We ran HSE06 on an O dangling bond (backed by one Si) near the interface of SiO2 on Si(001) (4.0 Å into the amorphous SiO2 from interface 1, Fermi level at the VBM of Si, against H2 molecules) (remark: one site in one model; not checked against measurements) and found that its formation energy from the H-passivated site (charge -1) is 2.38 eV.